| Formula | Symmetry | System | Method | Remark | net spin magnetization integrated over the cell [μB] | Maximum atom-resolved spin moment [μB] |
|---|---|---|---|---|---|---|
| Zn2MnPN4 | Fmm2 | Al substituting for Zn, 1 in 8 | PBEsol | doubtful | 0.003 | 3.387 |
| cotunnite HfO2 | Pnma | Gd substituting for Hf, 6.25% Gd | r²SCAN | - | 6.095 | 6.729 |
| MgZn$_{2}$O$_{3}$ | P-3m1 | neutral vacant magnesium site, 48 atoms per supercell | r²SCAN | doubtful | 0.492 | 0.098 |
| Ba$_{5}$Cr$_{5}$O$_{14}$ | P-3m1 | tantalum substituting for chromium (site 3 of 3), substitution level 1/5 | LDA+U | not the ground state | 11 | 2.886 |
| Al$_{7}$P$_{2}$As$_{3}$Sb$_{2}$ | R3m | neutral aluminum interstitial, 56 atoms per supercell | PBEsol | doubtful | 0.089 | 0.013 |
| VTaO4 | I41md | Hf substituting for Ta, 1 in 6 | TASK | - | 11 | 1.984 |
| Cs$_{2}$PoBr$_{6}$ | Fm-3m | indium substituting for polonium, substitution level 1/4 | LDA | doubtful | 0.000 | 0.000 |
| scheelite-type BaWO$_{4}$ | - | bismuth substituting for tungsten, substitution level 1/4 | mBEEF | - | 1 | 0.306 |
| GeO | - | aluminum substituting for germanium in a sheet, 12.5% Al doping | PBEsol | - | 1 | 0.086 |
| Y$_{2}$Ni$_{2}$O$_{7}$ | Fd-3m | neutral vacant yttrium site, 44 atoms per supercell | r2SCAN+rVV10 | - | 3 | 0.442 |
| RbScTe$_{2}$ | P6$_{3}$/mmc | neutral rubidium interstitial, 32 atoms per supercell | HSE06 | doubtful | 0.000 | 0.000 |
| UV2O6 | P-31m | Nb substituting for V, 25% Nb | LDA+U | - | 8 | 1.302 |